Simulation summary

C substituting for As (site 5 of 8) in InGa7As8 in P1 (1 in 16) was studied in PBEsol, where its lattice parameter a equals 3.934 angstrom, its cell parameter along the b axis equals 7.704 angstrom, its unit cell dimension c equals 12.42 angstrom, its mean dopant-site bond length (CN = 4) equals 2.067 angstrom and its volume change per atom equals -3.877 %.

Within PBE+D3(BJ), V₂PAsS₆ in #8 is found to have a lattice parameter a of 5.964 angstrom, a cell parameter along the b axis of 10.64 angstrom, a unit cell dimension c of 6.452 angstrom, a calculated density of 3.445 g/cc, a nearest-neighbor distance averaged over all atoms of 2.226 angstrom and a β (conventional cell) of 109.5 deg.